DFT results

orthorhombic magnesium zinc palladium oxide MgZnPdO4 (Imma, #74)
functional: r²SCAN
size of the Zn NMR quadrupolar coupling CQ: 15.7 MHz
highest-frequency Zn NQR line: 4.58 MHz

orthorhombic lanthanum platinum silicide La4Pt3Si (Pmm2, #25)
functional: r²SCAN
reflectance at 450 nm: 43 %
reflectance at 550 nm: 46 %
reflectance at 633 nm: 49 %
reflectance at 650 nm: 51 %